DFT-PBEsol predicts that CuIn₅O₈ [F-43m] (remark: doubtful: it includes the strain energy of another functional's geometry) has a formation energy of -1.44 eV/atom.